{"formula": "cubic Cu", "sg": "Fm-3m, no. 225", "case": "Hf diffusion via vacancies, Cu-site substitutional–vacancy pair, vacancy also on the Cu site", "xc": "RPBE on r²SCAN geometries", "remark": "the same calculation in r2SCAN missed its lab check on differences between solutes", "diffusion activation energy at the equilibrium vacancy concentration [eV]": 1.39, "activation energy of diffusion at a fixed vacancy concentration [eV]": 0.42}
{"formula": "freestanding (100)-oriented tetragonal HfO2 (P42/nmc) thin film with a thickness of 8 cation layers", "case": "1 oxygen per 37 Å² of each face exchanged for 2 fluorine apiece, indices for lattice parameters 3.6, 3.6 and 5.2 Å", "xc": "LDA on r²SCAN+rVV10 geometries", "remark": "not checked against measurements; it may have no barrier to the lower form; rough, as the bare film leaves this phase; only metastable", "oxygen-to-fluorine substitution energy of the bare film per O replaced by 2 F (reactant HF, byproduct H2O, negative if favorable) [eV]": -2.189}
{"formula": "amorphous Ga-Zn mixed oxide with a molar Ga-to-Zn ratio of 5:1", "case": "Zn atom (bonded to 4 O; 3.57 Å from the defect) at an O vacancy (charge +2; the missing O was bonded to 3 Ga; nearest metals Ga at 2.3 Å, Ga at 2.3 Å, Ga at 2.6 Å, Ga at 2.8 Å and Ga at 3.5 Å)", "xc": "LAK on r²SCAN geometries", "remark": "such values missed their lab check; a learned potential made the glass", "⁶⁷Zn quadrupolar coupling constant C_Q [MHz]": -30.5}
{"formula": "dicobalt hexacarbonyl tert-butylacetylene adsorbed on hydroxylated bixbyite Y2O3(111), with 3.1 bridging OH per nm²", "case": "coverage 0.52 per nm², intact", "xc": "r²SCAN+rVV10", "remark": "not checked against measurements", "E_ads (negative for stable adsorption) [eV]": -1.97}
{"formula": "orthorhombic TiSi2", "sg": "Fddd, no. 70", "case": "Mg-for-Ti substitution (Mg_{Ti})", "xc": "optB86b-vdW on r²SCAN geometries", "remark": "not checked against measurements", "dissolution energy of Mg with elemental bulk Mg and Ti as reference states [eV]": 2.91}
{"formula": "4H-SiC", "case": "As-for-Si substitution paired with an interstitial N atom (As_{Si}–N_{i}), 4H polytype, charge 0, on the Si site with 4 C at 1.89 to 1.90 Å, atom: C with 1 N at 1.42 Å, 2 Si at 1.85 to 1.86 Å and 1 As at 1.88 Å, 1.4 Å from the defect", "xc": "DFT-r2SCAN", "C Bader charge q (ground state) [e]": -1.18, "Δq_Bader(C) relative to the pristine bulk [e]": 1.55}
{"formula": "the gas-phase dissociative ionization e⁻ + GeCl2(OtBu) → GeCl2 + OtBu⁺ (rearranged) + 2 e⁻", "xc": "ωB97M-V//ωB97X-D3(BJ)", "remark": "not checked against measurements", "minimum energy thermochemically required for the reaction at 0 K [eV]": 7.53}
{"formula": "alpha-quartz SiO2", "sg": "P3_221, no. 154", "case": "C-for-O substitution (C_{O}), charge +1, spin 1/2, about C1 symmetry, nucleus: Si with 4 O at 1.59 to 1.64 Å, 4.24 Å from the atom with the most spin", "xc": "DFT-HSE06", "remark": "this charge is never the stable one; the isotropic part lacks core polarization", "Fermi-contact hyperfine coupling a for silicon-29 [MHz]": -8.93, "anisotropic part b of the silicon-29 hyperfine interaction (where A∥ = a + 2b) [MHz]": -0.81}